Simulation summary

Crystal	Symmetry	Case	Functional	Remark	Result
In4As2NP	Cm, No. 8	at 0.5 GPa	r2SCAN meta-GGA	-	softest optical mode frequency at q = 0 (negative if unstable) 36.00 cm^-1
ZrCoAs	F-43m	+1.2% biaxial strain in the (001) plane	DFT (PBEsol)	-	atomic volume 16 A^3/atom
NaCu2	Fd-3m, No. 227	-	PET-MAD-S 1.6 (machine-learned potential)	-	longitudinal wave speed cL in a polycrystal 4.547 km/s; S-wave velocity of the polycrystalline material 2.550 km/s; Debye temperature derived from elastic moduli 341.2 K
K2TiCl6	P-3m1, No. 164	-	DFT (PBEsol)	-	static εr 12
NaCd2AlS4	I-42m, No. 121	-	DFT (PBEsol)	-	softest optical mode frequency at q = 0 (negative if unstable) 60.87 cm^-1; mean high-frequency relative permittivity 5.110; zero-frequency electronic refractive index (directional average) 2.261; birefringence Δn (ne − no) -0.033
Nb2VFe3Ir3Ni3	P-1	-	r2SCAN meta-GGA	doubtful	average bond length from Nb to its 12 closest atoms 2.657 Å
Zr6Ta3Ir2Rh	Cmmm, No. 65	+2.25% biaxial strain in the (100) plane, other dimensions held	r2SCAN meta-GGA	-	softest optical mode frequency at q = 0 (negative if unstable) -40.97 cm^-1
Ba2Zn2AsSbF2	P4mm	-	r2SCAN+SOC	-	atomic volume 23 A^3/atom
Ba2Ca2Ag4AsP3	Cm	-	r2SCAN meta-GGA	-	atomic volume 24 A^3/atom
InAl4N4As	R3m, No. 160	-	DFT (PBEsol)	-	atomic volume 13 A^3/atom
GeCu2O4	Fddd, No. 70	+2% biaxial strain in the (110) plane, other dimensions held	HSE06 hybrid DFT	-	softest optical mode frequency at q = 0 (negative if unstable) 118.8 cm^-1
MgSn2S2Se	Immm	-	DFT (PBEsol)	without LO-TO splitting	ω_max(Γ) 214 cm^-1
Y3AsTe2	P-3m1	+1.5% biaxial strain in the (0001) plane, other dimensions held	DFT-LDA	-	density of states within about 0.2 eV of the Fermi energy 0.441 states/eV per atom; strain energy per atom 6.149 meV per atom; average in-plane stress (σxx + σyy)/2 (tensile > 0) 2.394 GPa
Cu6InGa	P-6m2, No. 187	-	PET-MAD-S 1.6 (machine-learned potential)	-	E_form 0.0 eV per atom
SiC	P3m1	-3% uniaxial strain along [11-20]	AM05	-	strain energy per atom 14.34 meV per atom; uniaxial tensile stress (negative in compression) -15.04 GPa
Al2B3N5	I-4m2, No. 119	+2% biaxial strain in the (100) plane, other dimensions held	HSE06 hybrid DFT	-	average nearest-neighbor distance ⟨dNN⟩ 1.694 Å; minimum distance from Al to its nearest neighbors 1.834 Å; distance from Al to its farthest first-shell neighbor 1.856 Å